monoclinic HfO2 in P2_1/c, monoclinic, Nb_Hf-v_O, charge -2, spin 1/2, on the O site with 4 Hf at a mean 2.20 Å, about C1 symmetry, nucleus: Nb with 6 O at 2.08 to 2.36 Å, part of the defect and with the most spin by r²SCAN on HSE06 geometries (remark: transition-metal guests' couplings missed their lab check; the orbital term is left out, and may be large; in a test radical the isotropic part was over 25% off the all-electron value) -> axial part (A∥ − A_iso)/2 of the niobium-93 hyperfine tensor -60.2 MHz